DFT results

formula	space group	system	functional	volume [Å³/atom]
RuCuNi	#107	-	PET-OMat-S (machine-learned potential)	12
PtAgCuIn	#47	-	SevenNet-l3i5 (machine-learned potential)	17
Al2PAs	Pmn21	-	GFN1-xTB (tight binding)	21
Sr2AlNbO6	P4/mmm	+1.5% uniaxial strain along [100]	DFT (PBE)	12
Hg2ZnSeTe2	Imm2	-	DFT (PBE)	32
TaSiC2	#186	-	PET-OMat-S (machine-learned potential)	12
CuAl7	#12	-3.6% biaxial strain in the (001) plane	DFT (r2SCAN)	15
TaVN2	#123	at 2.5 GPa	DFT (PBEsol)	10